| formula | space group | system | theory | remark | substitutional energy [eV] |
|---|---|---|---|---|---|
| N3Sc2Y | P-3m1 | Zr_Sc center, 1-in-8 replacement | r2SCAN meta-GGA | - | -0.26 |
| tetragonal indium(II) telluride | I4/mcm | P_Te center, 1-in-16 replacement | TM | doubtful: it includes the strain energy of another functional's geometry | 0.99 |
| Ge2IrMgSr | I-4m2 | Si_Ge center, 1-in-10 replacement | r2SCAN+SOC | doubtful: it includes the strain energy of another functional's geometry | -0.07 |
| Ca3Ga3Ni2 | P2_1/m | Sc_Ca center (9-fold site), 1-in-12 replacement | PET-OMat-S (machine-learned potential) | - | -0.18 |